Simulation summary

Compound & Symmetry & System & Theory & Remark & Distance from the Ir atom to its nearest neighbour, O (charge +2) [Å] & Displacement of the Ir atom from the lattice site (charge +2) [Å] & Distance from the Ir atom to its nearest neighbour, O (charge +1) [Å] & Displacement of the Ir atom from the lattice site (charge +1) [Å] & Distance from the Ir atom to its nearest neighbour, O (charge 0) [Å] & Displacement of the Ir atom from the lattice site (charge 0) [Å] \\
\hline
tetragonal hafnium silicate (HfSiO$_4$) & I4$_1$/amd, #141 & Ir atom occupying a Hf lattice site & DFT-r2SCAN & this charge state isn't settled & 1.97 & 0.23 & 2.01 & 0.22 & 2.00 & 0.46 \\